amorphous oxide with a metal composition of In:Ga:Zn = 3:2:1, In atom (bonded to 6 O; 2.74 Å from the defect) at interstitial H (charge +1; as a hydroxyl; nearest metals Ga at 2.5 Å, In at 2.6 Å, Ga at 2.6 Å, In at 2.7 Å and In at 2.8 Å); LAK on r2SCAN geometries (remark: such values missed their lab check, which had only other elements; a learned potential made the glass); indium-115 quadrupolar coupling C_Q: 197 MHz
amorphous InZnO_x (In/Zn = 2/1), In atom (with a share of the trapped electrons; neighbours O at 2.13, 2.18 and 2.23 Å; H at 2.41 Å; nearest metal Zn at 2.83 Å; 1.41 Å from the defect) at an O vacancy with one H 2.8 Å away (charge -1; as H on metal; the missing O was bonded to 3 In; the metals nearest to the vacant site are In at 1.4 Å, Zn at 2.0 Å, Zn at 2.4 Å, In at 2.5 Å and Zn at 3.2 Å); LAK on r2SCAN geometries (remark: such values missed their lab check, which had only other elements; a learned potential made the glass; the structure isn't a minimum in HSE06; it may ionize in a larger cell; metals trap two of the electrons, and in HSE06 such forms are almost never as stable as charge +1); indium-115 quadrupolar coupling C_Q: -317 MHz; electric field gradient asymmetry parameter: 0.50